Simulation summary

## orthorhombic BTe2Y5 (Pbam, No. 55)
r2SCAN+rVV10 results
states at the Fermi level per eV per atom of its element (Y 4d): 0.79
states at the Fermi level per eV per atom of its element (B 2p): 0.19
states at the Fermi level per eV per atom of its element (Te 5s): 0.005
states at the Fermi level per eV per atom of its element (Te 5p): 0.038

## Cs2SnSeS2 (C2/m)
r2SCAN+rVV10 results
electron mass (at 14° from c): 0.42 m_e
electron mass (along b): 0.54 m_e
electron mass (at 14° from the normal to the bc plane): 0.73 m_e

## YAg2ScS4 (P2/m)
DFT-r2SCAN results
remark: elastically unstable
elastic constant (C44): -1.8 GPa
elastic constant (C55): 5.6 GPa
elastic constant (C66): 40.3 GPa
elastic constant (C15): 4.9 GPa
elastic constant (C25): 2.8 GPa
elastic constant (C35): 6.9 GPa

## orthorhombic La2Li2Si3 (Cmcm, No. 63)
DFT-r2SCAN results
electrons per atom (filled shells, La 5d): 2.2
band centre from the Fermi level (filled shells, La 5d): -2.16 eV
electrons per atom (filled shells, La 4f): 0.1
band centre from the Fermi level (filled shells, La 4f): -1.53 eV
electrons per atom (filled shells, Si 3p): 3.1
band centre from the Fermi level (filled shells, Si 3p): -2.20 eV

## Sr2AgGa (P21/m)
DFT-r2SCAN results
calculated band gap: 0.00 eV

## tetragonal AgO4Ra2Sc (P4/mmm, No. 123)
DFT-r2SCAN results
mean Bader charge (Ag): 0.30 e
mean Bader charge (Ra): 1.55 e
mean Bader charge (Sc): 2.07 e
mean Bader charge (O): -1.37 e

## YIrAl4 (Cmcm)
DFT-r2SCAN results
interband ε2 (0.5 eV): 50
interband ε2 (0.75 eV): 46
interband ε2 (1 eV): 41
interband ε2 (1.25 eV): 31
interband ε2 (1.5 eV): 26
interband ε2 (2 eV): 20

## triclinic AgBiFe2O8 (P1, No. 1)
r2SCAN+U results
net magnetic moment: 0.00 μB/atom

## monoclinic CsPbScTe3 (P2_1/m, No. 11)
r2SCAN+rVV10 results
field gradient Vzz (Sc): -0.86 ×10²¹ V/m²
field gradient's asymmetry (Sc): 0.58
quadrupole coupling size (Sc): 4.56 MHz
highest NQR line (Sc): 0.943 MHz

## Ca2Pt3InAl4 (P-4m2)
DFT-r2SCAN results
width of hyperbolic range: 0.00 eV
mean interband ε2 from 800 to 2500 nm: 35

## RbZn2(SeO3)2(OH) (P-1)
DFT-r2SCAN results
elastic constant (C45): 1.0 GPa
elastic constant (C46): -1.5 GPa
elastic constant (C56): 7.1 GPa

## rhombohedral Al2Ca3Pt7 (R-3m, No. 166)
DFT-r2SCAN results
states at the Fermi level: 0.38 per eV per atom